We ran r2SCAN meta-GGA on Ca2ZnAsP [Cmc2_1] and found that its effective e_33 along the optimum direction is 1.05 C/m², its longitudinal d_max is 28.3 pC/N, its largest piezoelectric shear constant d is 38.2 pC/N, its magnitude of the hydrostatic piezoelectric coefficient d_h is 8.4 pC/N, its piezoelectric voltage constant g_33 maximized over crystal orientation is 149 mV m/N and its maximum thickness-mode electromechanical coupling coefficient k_t² is 10.4 %.
We ran r2SCAN meta-GGA on Y3CuSiS7 [P6_3] and found that its effective e_33 along the optimum direction is 1.52 C/m², its longitudinal d_max is 30.7 pC/N, its largest piezoelectric shear constant d is 34.2 pC/N, its magnitude of the hydrostatic piezoelectric coefficient d_h is 7.0 pC/N, its piezoelectric voltage constant g_33 maximized over crystal orientation is 149 mV m/N and its maximum thickness-mode electromechanical coupling coefficient k_t² is 14.3 %.
When Cu3NbTe3S [R3m] is calculated with r²SCAN+rVV10 and r²SCAN, the effective e_33 along the optimum direction is 0.19 C/m², the longitudinal d_max is 3.7 pC/N, the largest piezoelectric shear constant d is 4.7 pC/N, the magnitude of the hydrostatic piezoelectric coefficient d_h is 1.9 pC/N, the piezoelectric voltage constant g_33 maximized over crystal orientation is 48.5 mV m/N and the maximum thickness-mode electromechanical coupling coefficient k_t² is 0.8 %.
When BaGeAs2 [I-42d] is calculated with r²SCAN+rVV10 and r²SCAN, the effective e_33 along the optimum direction is 0.44 C/m², the longitudinal d_max is 9.5 pC/N, the largest piezoelectric shear constant d is 29.5 pC/N, the magnitude of the hydrostatic piezoelectric coefficient d_h is 0.0 pC/N, the piezoelectric voltage constant g_33 maximized over crystal orientation is 55.6 mV m/N and the maximum thickness-mode electromechanical coupling coefficient k_t² is 1.8 %.
When ordered ZnTe0.75Se0.25 [P-43m] is calculated with r²SCAN+rVV10 and r²SCAN, the effective e_33 along the optimum direction is 0.05 C/m², the longitudinal d_max is 0.8 pC/N, the largest piezoelectric shear constant d is 1.3 pC/N, the magnitude of the hydrostatic piezoelectric coefficient d_h is 0.0 pC/N, the piezoelectric voltage constant g_33 maximized over crystal orientation is 8.3 mV m/N and the maximum thickness-mode electromechanical coupling coefficient k_t² is 0.0 %.
When Nd3NiAlS7 [P6_3] is calculated with r²SCAN and HSE06, the effective e_33 along the optimum direction is 1.08 C/m², the longitudinal d_max is 22.0 pC/N, the largest piezoelectric shear constant d is 24.1 pC/N, the magnitude of the hydrostatic piezoelectric coefficient d_h is 4.7 pC/N, the piezoelectric voltage constant g_33 maximized over crystal orientation is 140 mV m/N and the maximum thickness-mode electromechanical coupling coefficient k_t² is 9.0 %.
When MgMnS2 [R3m] is calculated with r²SCAN and HSE06, the effective e_33 along the optimum direction is 0.27 C/m², the longitudinal d_max is 4.8 pC/N, the largest piezoelectric shear constant d is 8.4 pC/N, the magnitude of the hydrostatic piezoelectric coefficient d_h is 0.1 pC/N, the piezoelectric voltage constant g_33 maximized over crystal orientation is 76.4 mV m/N and the maximum thickness-mode electromechanical coupling coefficient k_t² is 1.2 %.
We ran r2SCAN meta-GGA on rhombohedral potassium niobate and found that its effective e_33 along the optimum direction is 7.37 C/m², its magnitude of the hydrostatic piezoelectric coefficient d_h is 21.5 pC/N, its piezoelectric voltage constant g_33 maximized over crystal orientation is 114 mV m/N, its maximum thickness-mode electromechanical coupling coefficient k_t² is 56.2 %, its maximum squared thickness-shear coupling factor is 89.8 % and its maximum effective transverse piezoelectric stress constant of a clamped thin film is 14.8 C/m².